Y2ZnSe4 [Cmcm, #63] by G₀W₀@r2SCAN (with r2SCAN's spin-orbit coupling added) => calculated least direct gap by G0W0 with spin-orbit coupling 3.00 eV, calculated excess of the least direct gap over the band gap by G0W0 with spin-orbit coupling 0.32 eV
Al7As5Se3 [Pmc21, #26] by r2SCAN+rVV10 => volume 24 Å³ per atom
CsLi11TaSb3S16 [P21, #4] by r2SCAN+rVV10 => bulk modulus 27 GPa
CaVO(PO4) [C2/c] by r2SCAN+U (remark: the magnetic order is undecided) => largest atomic moment 1.48 μB, magnetisation 0.00 T, lead of parallel spins over the best other order 0.0 meV per magnetic atom
NbPtAl [P63/mmc] by r²SCAN => density 11.04 g/cm³, energy above competing phases 59 meV/atom, cohesive energy 5.98 eV/atom, states at Fermi level 0.61 per eV per atom
LiZr4O4N2 [P2/m, #10] by r²SCAN => density 5.66 g/cm³, energy above competing phases 153 meV/atom, cohesive energy 6.76 eV/atom, states at Fermi level 0.22 per eV per atom
Sm4Be2Al2O11 (20-1) surface [C2, #5] by r²SCAN => surface energy 1.2 J/m²
Co2O3 (11-1) surface [C2/m, #12] by r2SCAN+U => surface energy 2.2 J/m²
Ti6Al2Sn2N3 (0001) surface [R-3m, #166] by r²SCAN => work function 4.8 eV
MoAlSi [P3212, #153] by r²SCAN => mean energy of a set of vacancies 2.67 eV
BaSr2Sc6Zr6Sb6S3 [Immm, #71] by r²SCAN => energy of formation -1.2 eV per atom
Nd3Mn4Sn4 [Immm] by r²SCAN (remark: 4f moments left out) => largest atomic moment 4.00 μB, magnetisation 0.00 T, size of the spin polarisation at Fermi level 0.00 %, lead of parallel spins over the best other order -108 meV per magnetic atom
TiCo2Be [Fm-3m, #225] by r²SCAN => net moment 0.0 μB per atom
PdAl2 [Fm-3m, #225], interstitial He by r²SCAN => change of the cell's net moment with one He atom added 0.00 μB
Hf2TiO6 [P21/c, #14] by HSE => calculated least direct gap 4.91 eV
Mg9In2N8 [C2, #5] by r²SCAN => volume 13 Å³ per atom